Simulation summary

| Formula | Symmetry | Theory | Magnetic moment per atom [Bohr magnetons per atom] |
|---|---|---|---|
| triclinic Pb₃MoO₆ | P-1, #2 | r2SCAN | 0.0 |